Ba3Nb2O2(PO4)4 (P-1, triclinic), C_{O} defect, 2i site at (0.05, 0.19, 0.22) | r2SCAN with HSE06 band edges (remark: further charges may be stable) | (+4/+2) thermodynamic transition level above the valence band edge 2.11 eV | (+4/+2) thermodynamic transition level below the conduction band edge 2.79 eV | (+2/+1) thermodynamic transition level above the valence band edge 2.74 eV | (+2/+1) thermodynamic transition level below the conduction band edge 2.15 eV | (+1/-1) thermodynamic transition level above the valence band edge 3.21 eV | (+1/-1) thermodynamic transition level below the conduction band edge 1.69 eV
Ca3AsCl3 (Pm-3m), Se on As's site | DFT-HSE06 | (+1/0) thermodynamic transition level above the valence band edge 2.63 eV | (+1/0) thermodynamic transition level below the conduction band edge 0.10 eV